Simulation summary

According to r²SCAN, the 121Sb Mössbauer spectrum of Hf5VSb2 (space group I4/mcm) has an isomer shift against InSb (Sb) of 2.10 mm/s, a quadrupole coupling (Sb) of -6.54 mm/s, a field gradient Vzz (Sb) of 14.9 ×10²¹ V/m² and a field gradient's asymmetry (Sb) of 0.81.